Computed values

Mn2Pd3 (I4/mmm), (101) surface, 9.0 Å film
functional: PBEsol
remark: not the ground state
electronic density of states near the Fermi level (within about 0.2 eV): 0.497 states/eV per atom
spin polarisation in the vicinity of the Fermi level: -15.75 %
maximum site-projected spin moment: 4.185 μB

rhombohedral hafnium titanium nitride HfTiN$_{2}$ (11$\bar{2}$0) (No. 166), 7.7-Å-thick slab
functional: r2SCAN
electronic density of states near the Fermi level (within about 0.2 eV): 0.555 states/eV per atom

intermetallic Ir$_{2}$In$_{5}$, (001)-oriented film, approximately 11 Å thick, with Ga on the outermost In sites
functional: HSE06
electronic density of states near the Fermi level (within about 0.2 eV): 0.312 states/eV per atom

cubic intermetallic TiMnRuAl (110) (No. 216), 8.4-Å-thick slab
functional: r2SCAN
remark: doubtful
electronic density of states near the Fermi level (within about 0.2 eV): 0.495 states/eV per atom
spin polarisation in the vicinity of the Fermi level: -28.90 %
maximum site-projected spin moment: 3.675 μB

IrRhZn4Si2, (11-20) film, about 8 Å thick, with Pt for the outermost Ir
functional: HSE06
electronic density of states near the Fermi level (within about 0.2 eV): 0.141 states/eV per atom

rhombohedral intermetallic Ni$_{3}$Sn$_{2}$ (No. 166)
functional: r2SCAN
electronic density of states near the Fermi level (within about 0.2 eV): 0.558 states/eV per atom

Cu$_{3}$Si (tricopper silicide), (0001)-oriented film, approximately 8 Å thick, with Au on the outermost Cu sites
functional: HSE06
electronic density of states near the Fermi level (within about 0.2 eV): 0.275 states/eV per atom

Pd8CuIn2 (C2/m), (100) surface, 13.3 Å film
functional: r2SCAN+SOC
electronic density of states near the Fermi level (within about 0.2 eV): 0.542 states/eV per atom

tetragonal intermetallic TiPd$_{4}$ (001) (No. 87), 3.8-Å-thick slab
functional: HSE06
electronic density of states near the Fermi level (within about 0.2 eV): 0.613 states/eV per atom

hexagonal Y$_{4}$SnC$_{2}$Bi (No. 187)
functional: PBEsol
electronic density of states near the Fermi level (within about 0.2 eV): 0.379 states/eV per atom
VRH shear modulus G: 49.63 GPa
E$_{VRH}$: 124.5 GPa
elastic tensor component C$_{11}$: 155.4 GPa
elastic tensor component C$_{12}$: 52.07 GPa
elastic tensor component C$_{13}$: 47.22 GPa

monoclinic intermetallic La$_{3}$IrPt$_{2}$ (100) (No. 12), 20.6-Å-thick slab
functional: GAM
electronic density of states near the Fermi level (within about 0.2 eV): 0.701 states/eV per atom

tetragonal intermetallic AuSn$_{4}$ (110) (No. 88), 6.6-Å-thick slab
functional: optB86b-vdW
electronic density of states near the Fermi level (within about 0.2 eV): 0.491 states/eV per atom

monoclinic yttrium copper silicide YCuSi$_{3}$ (No. 10)
functional: HSEsol
electronic density of states near the Fermi level (within about 0.2 eV): 0.140 states/eV per atom

tetragonal intermetallic PdNi$_{2}$Al$_{3}$ (101) (No. 123), 8.3-Å-thick slab
functional: optB86b-vdW
electronic density of states near the Fermi level (within about 0.2 eV): 0.529 states/eV per atom

rhombohedral intermetallic Ta$_{2}$Nb$_{5}$ (No. 166)
functional: mBEEF
electronic density of states near the Fermi level (within about 0.2 eV): 1.438 states/eV per atom

intermetallic Pd$_{2}$Au$_{2}$Bi, (100)-oriented film, ≈14-Å-thick layer, indices in the ordered crystal's lattice basis
functional: HSE06
electronic density of states near the Fermi level (within about 0.2 eV): 0.365 states/eV per atom

monoclinic Sc$_{6}$CN$_{2}$ (100) (No. 12), 20.6-Å-thick slab
functional: PBEsol
electronic density of states near the Fermi level (within about 0.2 eV): 0.697 states/eV per atom

LuNiAl2 (Cmcm), (001) surface, 16.9 Å film
functional: BLYP
electronic density of states near the Fermi level (within about 0.2 eV): 0.554 states/eV per atom

tetragonal intermetallic NbPt$_{2}$ (110) (No. 139), 7.2-Å-thick slab
functional: TASK
electronic density of states near the Fermi level (within about 0.2 eV): 0.521 states/eV per atom

cubic lithium calcium germanide Li$_{2}$CaGe (110) (No. 225), 11.6-Å-thick slab
functional: r2SCAN+D3(BJ)-ATM
electronic density of states near the Fermi level (within about 0.2 eV): 0.206 states/eV per atom

tetragonal Rb$_{2}$CrCl$_{4}$ (rubidium tetrachlorochromate(II)) (No. 139)
functional: r2SCAN+rVV10
electronic density of states near the Fermi level (within about 0.2 eV): 0.117 states/eV per atom
spin polarisation in the vicinity of the Fermi level: 100 %
maximum site-projected spin moment: 3.791 μB
experimental value: ordered moment = 3.8 μB (K2NiF4 type, for Cr, 4.3 K, neutron scattering)

tetragonal intermetallic Ir$_{3}$CuZn$_{4}$ (100) (No. 139), 8.4-Å-thick slab
functional: SG4
electronic density of states near the Fermi level (within about 0.2 eV): 0.547 states/eV per atom

rhombohedral intermetallic CoCuAl$_{5}$ (11$\bar{2}$0) (No. 160), 4.2-Å-thick slab
functional: optPBE-vdW
electronic density of states near the Fermi level (within about 0.2 eV): 0.531 states/eV per atom
maximum site-projected spin moment: 1.380 μB

NbRh (P2/m)
functional: OFR2
electronic density of states near the Fermi level (within about 0.2 eV): 0.988 states/eV per atom